DFT (PBEsol) predicts that calcite-type gallium borate [R-3c] (ε_biax = +1.2% in the (0001) plane) has a strain energy of 3.538 meV per atom and an average in-plane stress (tensile positive) of 5.792 GPa.

rigid-ion Morse (force field) gives Ba3Ti2SnO9 [Amm2] (+2.4% strain along [001], no Poisson relaxation) (remark: doubtful) a strain energy of 6.696 meV per atom and a tension-positive uniaxial stress of 6.612 GPa.